Simulation summary

wurtzite gallium nitride [P6_3mc], pair made of a Mn-for-Ga substitution and a native N interstitial (Mn_{Ga}–N_{i}), defect charge -1, total spin 2, approximate point group Cs by r²SCAN on HSE06 geometries -> net spin on all the Ga atoms 0.10 electrons, net spin on all the Mn atoms 3.81 electrons, net spin on all the N atoms 0.09 electrons
beta-Ga2O3 [C2/m], Zn on Ga's site next to interstitial Li, charge +2, spin 1, on the Ga site with 4 O at a mean 1.84 Å, about Cs symmetry by r²SCAN on HSE06 geometries -> net spin on all the Ga atoms -0.04 electrons, net spin on all the Li atoms 0.00 electrons, net spin on all the O atoms 2.04 electrons, net spin on all the Zn atoms 0.00 electrons
monoclinic InGaZnO4 (IGZO) [P2/m], pair made of a Hf-for-In substitution and a Li-for-Zn substitution (Hf_{In}–Li_{Zn}), row-ordered Ga/Zn, charge state +1, S = 1/2, In site with 6 O neighbors at an average distance of 2.19 Å, approximately C1 symmetry by r²SCAN on HSE06 geometries -> net spin on all the Ga atoms -0.02 electrons, net spin on all the Hf atoms 0.00 electrons, net spin on all the In atoms 0.00 electrons, net spin on all the Li atoms 0.00 electrons, net spin on all the O atoms 0.99 electrons, net spin on all the Zn atoms 0.04 electrons